DFT results

r2SCAN run on ordered In0.5Ga0.5Cl3, two-dimensional (2D) nanosheet finished: average two-dimensional elastic modulus E2D = 24.72 N/m
PET-OMat-S (machine-learned potential) run on GaCl3, sheet finished: average two-dimensional elastic modulus E2D = 27.66 N/m
SevenNet-l3i5 (machine-learned potential) run on TiCrCl6, sheet finished: average two-dimensional elastic modulus E2D = 23.72 N/m